Calculated properties

Calculations on FeCo2NiB2 in Cm with GGA-PBEsol yield a mean bond length between the Fe site and its 15 nearest neighbours of 2.443 angstrom.